1. gas-phase dissociation MoO2Cl(NEtMe) → MoO2Cl + NEtMe: B2GP-PLYP-D3(BJ)//ωB97X-D3(BJ) (remark: not checked against measurements) bond dissociation energy at 0 K 3.90 eV
2. elementary step *IrCl(CO)3 + *AlH2 → *Ir(CO)3 + *AlH2Cl on the Ir(111) surface: harmonic transition-state theory on RPBE//rev-vdW-DF2 (remark: a bond is so stretched that an adsorbate may be little more than its pieces) log10 of the forward rate constant in s⁻¹ (200 °C, per site at unit coverages) 9.0, log10 of the forward rate constant in s⁻¹ (300 °C, per site at unit coverages) 9.6, log10 of the forward rate constant in s⁻¹ (400 °C, per site at unit coverages) 10.1, log10 of the backward rate constant in s⁻¹ (300 °C, per site at unit coverages) -6.5